First-principles data

an O vacancy near the interface of amorphous SiO2 on amorphous InGaZnO4, 6.4 Å into the amorphous InGaZnO4 from interface 1; HSE (remark: one site in one model; a metastable level; the glass itself may hold the carrier; this method missed its lab check); transition level above valence band of amorphous InGaZnO4 (+1/0): 2.18 eV
missing O atom with H added, near the boundary of amorphous Al2O3 on amorphous InGaZnO4, 2.0 Å deep in a-Al2O3, measured from interface 2; TASK (remark: one site in one model; the passivant doesn't stay bonded at the defect; a nearby site is lower; a lower state of another sort isn't counted; includes a wider rearrangement of the stack; the same calculation in HSE06 missed its lab check); transition level above valence band of amorphous InGaZnO4 (+3/+1): 2.14 eV
missing O atom near the interface of amorphous HfO2 with amorphous InGaZnO4, z = 5.2 Å into a-InGaZnO4 (z = 0 at interface 2), bonding neighbors: 1 Ga, 2 In; HISS (remark: one site in one model; one charge is only metastable; the glass itself may hold the carrier; includes a wider rearrangement of the stack; not converged with the cell's size; a lower structure may be missing; the same calculation in HSE06 missed its lab check); transition level above valence band of amorphous InGaZnO4 (+2/+1): 4.31 eV